Calculated properties

| Compound | Space group | System | Method | Result |
|---|---|---|---|---|
| Au4Ag | Immm, no. 71 | (001) face, thickness t = 22.1 Å | PBE+D3(BJ) | calculated band gap 0.00 eV |
| TiTaO4 | I41md, no. 109 | (110) face, thickness t = 7.1 Å | DFT-PBEsol | work function 4.38 eV |